Calculated properties

Crystal, Symmetry, Case, Theory, Result
CaCdSn, P-62m, -, PET-MAD-S 1.6 (machine-learned potential), atomic volume 26.4 Å³ per atom
Zn2SSe, P3m1, -0.5% uniaxial strain along [0001], GGA-PBEsol, average strain perpendicular to the loading direction 0.128 %